[MACE-MPA-0 (machine-learned potential)] Pt3Au in Pm-3m, on the lattice of Ni3Au: lowest optical phonon at the zone centre (negative if imaginary) = 186.5 cm⁻¹